Computed values

formula; case; method; remark; result
the aqueous oxidation of the Ge-Si bond of Ge(SiH3)3-SiH3 (a cluster model of SiGe) by HO2⁻; 3 further explicit waters, etchant at 1 mol/L, multistep oxidation; ωB97M-V/SMD//B3LYP-D4; "this method missed its lab check; the vibrations don't confirm a saddle"; electronic energy of the first transition state (Si-O bond formation) relative to the separated reactants -24.9 kJ mol⁻¹
aqueous Ga(OH)2(H2O)-AsH2 + OH⁻ reaction (Ga–As cleavage, GaAs cluster model); 1 M etchant, +4 explicit H2O, hydrolytic cleavage; ωB97M-V/SMD//B3LYP-D4; "this method missed its lab check; no saddle was found, so a constrained structure stands in for it; includes the metal's uptake of water; the metal may hold too few waters"; electronic energy of the first transition state relative to the separated reactants (Ga-O forms and Ga-As breaks) -35.9 kJ/mol